Simulation summary

- near-interface Al_In plus H in an a-Al2O3/a-In3GaZn2O8 stack, 2.3 angstroms inside the In3GaZn2O8 (amorphous) from interface 1: HSE06 (remark: one site in one model; shallow levels aren't counted) stable charge across the gap of amorphous In3GaZn2O8 1 e
- an O vacancy near the interface of amorphous HfO2 on amorphous In3GaZn2O8, 2.0 Å into the amorphous HfO2 from interface 1: HSE06 (remark: one site in one model; shallow levels aren't counted; a lower structure may be missing) stable charge across the gap of amorphous In3GaZn2O8 2 e